{"formula": "cubic O₃Y₂", "case": "pair made of a H interstitial defect and a Ca-for-Y substitution (Hᵢ–Ca_Y), charge -1, spin 1/2, on the Y site with 6 O at a mean 2.28 Å, about C1 symmetry, nucleus: O with 4 Y at 2.26 to 2.31 Å and 1 H at 2.50 Å, 2.5 Å from the atom with the most spin", "xc": "r2SCAN on HSE06 geometries", "remark": "this charge is never the stable one", "e²qQ/h for ¹⁷O [MHz]": -0.88, "∫(ρ↑ − ρ↓) dV over the atom's Voronoi cell [electrons]": 0.054}
{"formula": "monoclinic HfO₂", "sg": "P2₁/c", "case": "pair made of a Zr-for-Hf substitution and a Ba-for-Hf substitution (ZrHf–BaHf), charge -1, spin 1/2, about C1 symmetry, nucleus: O with 1 O at 2.04 Å and 4 Hf at 2.12 to 2.74 Å, with the most spin", "xc": "r2SCAN on HSE06 geometries", "remark": "this charge is never the stable one", "e²qQ/h for ¹⁷O [MHz]": -6.98, "∫(ρ↑ − ρ↓) dV over the atom's Voronoi cell [electrons]": 0.499}
{"formula": "hexagonal GeO₂", "case": "pair made of a Hf-for-Ge substitution and a Hf-for-Ge substitution (HfGe–HfGe), charge +1, spin 1/2, about C1 symmetry, nucleus: O with 1 Ge at 1.73 Å and 1 Hf at 1.92 Å, 2.68 Å from the atom with the most spin", "xc": "r2SCAN on HSE06 geometries", "remark": "a lower, rearranged state exists", "e²qQ/h for ¹⁷O [MHz]": -4.51, "∫(ρ↑ − ρ↓) dV over the atom's Voronoi cell [electrons]": 0.048}
{"formula": "beta-Ga2O3", "sg": "C2/m", "case": "Se on O's site, charge +3, spin 1/2, on the O site with 3 Ga at a mean 1.91 Å, about C1 symmetry, nucleus: O with 3 Ga at 1.87 to 2.00 Å, 2.57 Å from the atom with the most spin", "xc": "r2SCAN on HSE06 geometries", "remark": "this charge is never the stable one", "e²qQ/h for ¹⁷O [MHz]": 3.34, "∫(ρ↑ − ρ↓) dV over the atom's Voronoi cell [electrons]": 0.155}
{"formula": "anatase O₂Ti", "sg": "I4₁/amd", "case": "Co-for-Ti substitution (CoTi), charge -1, spin 2, about Cs symmetry, nucleus: O with 2 Ti at 1.92 to 1.93 Å and 1 Co at 1.96 Å, 1.96 Å from the atom with the most spin", "xc": "r2SCAN on HSE06 geometries", "e²qQ/h for ¹⁷O [MHz]": 1.06, "∫(ρ↑ − ρ↓) dV over the atom's Voronoi cell [electrons]": 0.191}
{"formula": "cubic AsGa", "case": "pair made of an O-for-As substitution and a Be-for-Ga substitution (OAs–BeGa), charge -1, spin 1/2, about Cs symmetry, nucleus: O with 1 Be at 1.62 Å and 2 Ga at 2.02 Å, part of the defect, 3.08 Å from the atom with the most spin", "xc": "r2SCAN on HSE06 geometries", "remark": "this charge is never the stable one", "e²qQ/h for ¹⁷O [MHz]": 5.80, "∫(ρ↑ − ρ↓) dV over the atom's Voronoi cell [electrons]": 0.082}
{"formula": "ordered Hf₀.₅Zr₀.₅O₂", "sg": "Pc", "case": "pair made of a W-for-Hf substitution and a La-for-Zr substitution (WHf–LaZr), polar orthorhombic phase, Hf and Zr in alternate (001) planes, charge -3, spin 1, about C1 symmetry, nucleus: O with 2 Zr at 2.14 to 2.22 Å, 1 W at 2.21 Å and 1 Hf at 2.24 Å, 2.21 Å from the atom with the most spin", "xc": "r2SCAN on HSE06 geometries", "e²qQ/h for ¹⁷O [MHz]": 1.31, "∫(ρ↑ − ρ↓) dV over the atom's Voronoi cell [electrons]": 0.073}
{"formula": "alpha-quartz O₂Si", "sg": "P3₂21", "case": "pair made of a S-for-O substitution and a Mg-for-Si substitution (SO–MgSi), charge +1, spin 1/2, about C1 symmetry, nucleus: O with 2 Si at 1.61 to 1.64 Å, 3.01 Å from the atom with the most spin", "xc": "r2SCAN on HSE06 geometries", "remark": "this charge is never the stable one", "e²qQ/h for ¹⁷O [MHz]": -5.58, "∫(ρ↑ − ρ↓) dV over the atom's Voronoi cell [electrons]": 0.016}